Computed values

SevenNet-0 (machine-learned potential) predicts that the Ti-Nb-W-Co compound TiNb5W2Co4 (I4/mmm) has a formation energy of -0.11 eV per atom.

PET-OMat-S (machine-learned potential) predicts that the La-Sc compound La2Sc3 (R-3m) has a formation energy of 0.09 eV per atom.

MACE-MPA-0 (machine-learned potential) predicts that Cd6Zn4Se2Te5S3 (Pm) has a formation energy of -0.54 eV per atom.

rev-vdW-DF2 predicts that TaPt2SeS4Te (Cm) has a formation energy of -0.54 eV per atom.

HSE gives CoPt2 (I4/mmm) (remark: doubtful: it includes the strain energy of another functional's geometry) a formation energy of -0.42 eV per atom.

SevenNet-l3i5 (machine-learned potential) predicts that the Ni-Ag-Au-In compound Ni3Ag3Au2In16 (I222) has a formation energy of -0.10 eV per atom.

MS-PBEl gives Os2Sb2TeS (P-1) (remark: doubtful: it includes the strain energy of another functional's geometry) a formation energy of -0.08 eV per atom.

rVV10 predicts that Si2SSe3 (C2/m) has a formation energy of -0.44 eV per atom.

PET-OMAD-S (machine-learned potential) predicts that lanthanum yttrium selenide (La4YSe5) (I4/mmm) has a formation energy of -1.86 eV per atom.

DFT-LDA predicts that the Ba-Mg-In-Ga compound BaMgIn3Ga (P3m1) (remark: doubtful: it includes the strain energy of another functional's geometry) has a formation energy of -0.34 eV per atom.

r2SCAN+D3(BJ)-ATM predicts that HgZn3S3Se (P3m1) has a formation energy of -0.77 eV per atom.

WC gives SrLaCuTe3 (P21/m) (remark: doubtful: it includes the strain energy of another functional's geometry) a formation energy of -1.23 eV per atom.

optB86b-vdW predicts that Mg3SnSTe3 (Cm) (remark: doubtful: it includes the strain energy of another functional's geometry) has a formation energy of -0.83 eV per atom.

r2SCAN+D3(BJ) predicts that scandium magnesium zinc oxide (Sc6MgZnO2) (Fm-3m) has a formation energy of -1.46 eV per atom.

SevenNet-0 (machine-learned potential) gives CaYS2 (P63/mmc) a formation energy of -2.01 eV per atom.

vdW-DF3-opt1 gives the Ti-Au-Al compound Ti3AuAl2 (P4/mmm) (remark: doubtful: it includes the strain energy of another functional's geometry) a formation energy of -0.42 eV per atom.

TM predicts that the Ti-Fe-Pd compound Ti3Fe2Pd (P4/mmm) (remark: doubtful: it includes the strain energy of another functional's geometry) has a formation energy of -0.43 eV per atom.

rMS-RPBEl gives cobalt palladium hafnium germanide (CoPd5HfGe4) (Amm2) (remark: doubtful: it includes the strain energy of another functional's geometry) a formation energy of -0.55 eV per atom.

BEEF-vdW predicts that praseodymium ruthenium germanide (PrRuGe) (P4/nmm) (remark: doubtful: it includes the strain energy of another functional's geometry) has a formation energy of -0.66 eV per atom.

PET-OMat-S (machine-learned potential) gives SC16 gallium monoarsenide a formation energy of -0.20 eV per atom. In experiments on GaAs (cubic, F-43m), the formation enthalpy is -72 kJ/mol.

HSE gives BeCdSi2P4 (Ama2) (remark: doubtful: it includes the strain energy of another functional's geometry) a formation energy of -0.18 eV per atom.

revTPSS predicts that Ba2SnPbRh2Ge4 (Amm2) (remark: doubtful: it includes the strain energy of another functional's geometry) has a formation energy of -0.57 eV per atom.

DFT-LDA gives yttrium copper silver selenide (Y2CuAgSe4) (Pm) (remark: doubtful: it includes the strain energy of another functional's geometry) a formation energy of -1.20 eV per atom.

r2SCAN+D3(BJ)-ATM predicts that a 2D sheet of platinum palladium selenide (Pt3PdSe8) (R-3m) (1L) has a formation energy of -0.34 eV per atom.